Crystal & Space group & Case & Theory & Remark & Formation energy (charge +1, Fermi level at VBM) [eV] \\
\hline
Sc6WO12 & R-3 & F on O's site, site 18f at 0.02 0.22 0.39, in the growth that favours it most & r²SCAN with HSE06 band edges & further charges may be stable & -3.09 \\